DFT results

stishovite (silica); GGA-PBEsol; elastic modulus C44 241.2 GPa; Poisson's ratio (Voigt–Reuss–Hill average) 0.210; longitudinal wave velocity of the polycrystalline aggregate 11.67 km/s; polycrystalline transverse sound velocity 7.074 km/s; Debye temperature derived from elastic moduli 1170 K; vs lab value: C44 = 252 GPa (stishovite (rutile structure), 298 K), Poisson's ratio = 0.217 (stishovite, 298 K, isotropic aggregate average from single-crystal elastic constants), longitudinal speed of sound = 11.7 km/s (stishovite, 298 K, isotropic average from elastic moduli), transverse speed of sound = 7.36 km/s (stishovite, 298 K, isotropic average from elastic moduli), Debye temperature = 1217 K (stishovite, 298 K, from elastic constants, from room-temperature elastic moduli)
Y4Bi3 [I-43d, No. 220], neutral Y-on-Bi antisite, calculated in a cell of 28 atoms; GGA-PBEsol; D(E) averaged from about 0.4 eV below to about 0.4 eV above EF 0.942 states/eV per atom
Na2CdGeO4 [I-4, No. 82]; r²SCAN; elastic modulus C13 65.95 GPa; elastic modulus C33 71.02 GPa; elastic modulus C44 40.41 GPa; Poisson's ratio (Voigt–Reuss–Hill average) 0.362; longitudinal wave velocity of the polycrystalline aggregate 4.843 km/s; polycrystalline transverse sound velocity 2.249 km/s
AgCuHgSnS4 [I-4, No. 82], Mn at the Cu position, site fraction 1/8; r²SCAN (remark: doubtful: the moment doesn't fit the electron count, so bands are partly filled on this k-mesh); theoretical electronic gap between occupied and empty levels 0.000 eV